DFT (PBEsol) predicts that a perfect crystal of fcc Cu (tension normal to (513) at 0 K, lateral lattice fixed, no shear, smallest cell so no slip is possible, tensile stress positive) has a normal stress σn (ε = 31.5%) of 23.3 GPa, a normal stress σn (ε = 33%) of 23.3 GPa, a normal stress σn (ε = 36%) of 23.2 GPa and a normal stress σn (ε = 39%) of 22.9 GPa.